{"formula": "orthorhombic TaW(010) slab", "sg": "Cmmm", "case": "film 11.6 angstroms in thickness", "xc": "r2SCAN", "electronic density of states near the Fermi level (within about 0.2 eV) [states/eV per atom]": 0.755}
{"formula": "TiNbSi2", "sg": "Immm", "case": "(100) surface, 3.6 Å film", "xc": "PBEsol", "electronic density of states near the Fermi level (within about 0.2 eV) [states/eV per atom]": 1.154}
{"formula": "NaTl-type LiZn(111) slab", "case": "film 14.0 angstroms in thickness", "xc": "PBEsol", "remark": "doubtful", "electronic density of states near the Fermi level (within about 0.2 eV) [states/eV per atom]": 0.349}
{"formula": "tetragonal Fe4Co(001) slab", "sg": "I4/mmm", "case": "film 7.0 angstroms in thickness", "xc": "PBEsol", "electronic density of states near the Fermi level (within about 0.2 eV) [states/eV per atom]": 1.162, "spin polarisation in the vicinity of the Fermi level [%]": -70.26, "largest local spin magnetic moment μ_spin [μ_B]": 2.895}
{"formula": "hexagonal ordered Sn0.5Ge0.5(11-20) slab", "sg": "P63/mmc", "case": "film 6.2 angstroms in thickness", "xc": "PBE", "electronic density of states near the Fermi level (within about 0.2 eV) [states/eV per atom]": 0.643}
{"formula": "rhombohedral NbSiC2", "sg": "R3m", "xc": "PBE", "electronic density of states near the Fermi level (within about 0.2 eV) [states/eV per atom]": 0.470, "⟨vF⟩ [10⁵ m/s]": 3.277}
{"formula": "monoclinic IrPtSi2(010) slab", "sg": "P21/m", "case": "film 7.1 angstroms in thickness", "xc": "PBEsol", "electronic density of states near the Fermi level (within about 0.2 eV) [states/eV per atom]": 0.451}
{"formula": "ScAg", "case": "(110) slab, slab thickness of about 7 Å", "xc": "PBE", "electronic density of states near the Fermi level (within about 0.2 eV) [states/eV per atom]": 1.227}
{"formula": "tetragonal SrFe2As2(101) slab", "sg": "I4/mmm", "case": "film 11.1 angstroms in thickness", "xc": "PW91", "remark": "doubtful", "electronic density of states near the Fermi level (within about 0.2 eV) [states/eV per atom]": 1.029}
{"formula": "Ba2PdO3", "case": "(100) slab, slab thickness of about 10 Å", "xc": "PBEsol", "electronic density of states near the Fermi level (within about 0.2 eV) [states/eV per atom]": 0.299}
{"formula": "Na3As-type Rb3As", "sg": "P63/mmc", "xc": "LDA", "remark": "doubtful", "electronic density of states near the Fermi level (within about 0.2 eV) [states/eV per atom]": 0.111}
{"formula": "LaTe", "case": "(001) slab, thickness ~10 Å, Y replacing the outermost La atoms", "xc": "PBEsol", "electronic density of states near the Fermi level (within about 0.2 eV) [states/eV per atom]": 0.540}